compound; space group; case; functional; remark; result
Au1 Cr1 O2; P63/mmc; -; LDA+U; "not the ground state; without LO-TO splitting"; top zone-centre optical mode 699 cm⁻¹
Rh3 Ta4; P6/mmm; -; MS-PBEl; -; density of states N(E) averaged over approximately EF ± 0.2 eV 0.747 states/eV per atom
Ba3 Fe1 Nb2 O9; P-3m1; -; PBEsol; -; "lattice constant a 5.734 Å; unit cell dimension c 7.039 Å; calculated density 6.610 g/cm^3; mean NN distance 2.160 Å"
Au1 H1 Se1; P-1; -; r2SCAN+D3(BJ); -; formation energy per atom -0.02 eV atom⁻¹
Pt1 S2 Se2 Sn1; C2/m; -0.8% uniaxial strain along [001]; LDA; -; theoretical Eg (direct) 0.968 eV
Co1 Ta2 W1; Fm-3m; -; SevenNet-0 (machine-learned potential); -; bulk modulus B 243 GPa
As2 Ga5 N2 P1; R3m; on the lattice of Al5N2PAs2; HSE06; -; theoretical VBM–CBM gap 0.00 eV
Cs2Rb2BeAs2; R-3m; -; HSE06; -; V/N 41.5 A^3/atom